Calculations on a surface Ta atom (bonded to H and 10 Ta; level with the adsorbate-free surface's top heavy atom; one of 2 alike) beside reacted SiHMe3 (split into C3H9Si (on Ta) and H (on Ta)) on clean Ta(110) surface (surface coverage 0.81 nm⁻²) with RPBE ΔSCF on r2SCAN+rVV10 geometries (remark: its lab check passed, but had no case like this; other products may be lower) yield a Ta 4f7/2 core-level binding energy relative to E_F (calibrated against one experimental peak) of 21.92 eV and a binding energy offset of the tantalum 4f7/2 photoemission peak from the substrate's own peak of 0.35 eV. With PBEsol ΔSCF on r2SCAN+rVV10 geometries, we obtain for a surface Ta atom (bonded to 5 N, and to I of the adsorbate; 0.6 Å below the adsorbate-free surface's top heavy atom; one of 2 alike) beside reacted HI (split into I (on Ta) and H (on Ta)) on bare cubic TaN(100), distorted (coverage 0.65 per nm²) (remark: its lab check passed, but had no case like this; the thin slab distorts; the surface is metastable, as it has a lower form; the slab is probably too thin, so it may be 0.4 eV off; its calibration, in a metal, may not carry over; other products may be lower) a Ta 4f7/2 core-level binding energy relative to E_F (calibrated against one experimental peak) of 23.65 eV.